- CuPd (R3̄m): PET-OMat-S (machine-learned potential) energy relative to the CsCl type structure 34.39 meV/atom
- Al₄Ir₆Rh₃Ag₃ (Cm), keeping the Ag₃Rh₃Co₆Al₄ lattice: hybrid DFT (HSE06) density of states within about 0.4 eV of the Fermi level 0.517 states/eV per atom
- Li3CdSc8Ni4 (I4/mmm): PET-OMat-S (machine-learned potential) elastic constant C44 37.04 GPa, Poisson's ratio (Hill average) 0.260, longitudinal speed of sound in a polycrystal 4.933 km/s, transverse speed of sound in a polycrystal 2.811 km/s, elastic Debye temperature 349.8 K
- GeSe₂ (Fdd2), biaxially strained by +1.2% in the (100) plane: PET-OMat-S+D3(BJ) (machine-learned potential) volume 29.4 Å³ per atom
- La2C2As4ClF (Pm), at 2 GPa: hybrid DFT (HSE06) (remark: doubtful: the cell's symmetry or starting geometry may have kept it from a lower structure) computed band gap 0.00 eV
- Ge₃SSe₃Te₂ (P3m1), -3.6% biaxial (0001) strain at constant perpendicular cell length: HSE06+D3(BJ) density of states within about 0.2 eV of the Fermi level 0.360 states/eV per atom
- Ge3S2Te4 (P3m1), at 4 GPa: hybrid DFT (HSE06) density of states within about 0.2 eV of the Fermi level 0.431 states/eV per atom
- CsZn4Sb2As (P4/mmm): MS0 density of states within about 0.2 eV of the Fermi level 0.128 states/eV per atom